Calculated properties

At the r2SCAN+rVV10 level, the FeCo(110)/ZnF$_{2}$(100) interface shows a shortest film–substrate distance of 1.96 angstrom and a dipole potential step across the interface of -0.388 eV.
At the r2SCAN+rVV10 level, the monoclinic BiVO$_{4}$(010)/rhombohedral LaAlO$_{3}$(01$\bar{1}$2) interface shows a shortest film–substrate distance of 2.09 angstrom.
According to r2SCAN+rVV10, I4/mmm HfH2(101) on F-43m BeS(110) has a shortest film–substrate distance of 1.40 angstrom and a dipole potential step across the interface of -0.706 eV.
According to r2SCAN+rVV10, the PtSb(10$\bar{1}$1)/cubic C(111) interface has a shortest film–substrate distance of 2.13 angstrom.
At the r2SCAN+rVV10 level, the Ti(0001)/tetragonal ZrO$_{2}$(100) interface, coincidence cell 4 shows a shortest film–substrate distance of 1.95 angstrom and a dipole potential step across the interface of 2.87 eV.
At the r2SCAN+rVV10 level, the PtSn(10$\bar{1}$0)/cubic ZnS(100) interface shows a shortest film–substrate distance of 2.55 angstrom and a dipole potential step across the interface of 0.00273 eV.
At the r2SCAN+rVV10 level, the Tm(0001)/hexagonal GaN(10$\bar{1}$0) interface shows a shortest film–substrate distance of 2.38 angstrom and a dipole potential step across the interface of -0.302 eV.
According to r2SCAN+rVV10, Pnma CoB(110) on Pnma SrSnO3(010), fit 4 has a shortest film–substrate distance of 1.39 angstrom and a dipole potential step across the interface of 1.25 eV.
At the r2SCAN+rVV10 level, Im-3m Fe(110) on P-3m1 CaO2H2(0001), fit 2 shows a shortest film–substrate distance of 2.05 angstrom and a dipole potential step across the interface of 2.70 eV.
According to r2SCAN+rVV10, Pnma NiSi(001) on Pca21 HfO2(100) has a shortest film–substrate distance of 1.72 angstrom and a dipole potential step across the interface of 0.303 eV.
At the r2SCAN+rVV10 level, the Ti(0001)/LiOH(001) interface shows a shortest film–substrate distance of 1.83 angstrom and a dipole potential step across the interface of 3.31 eV.
According to r2SCAN+rVV10, the BaAg$_{5}$(10$\bar{1}$0)/NaCl(100) interface has a shortest film–substrate distance of 2.83 angstrom and a dipole potential step across the interface of 0.771 eV.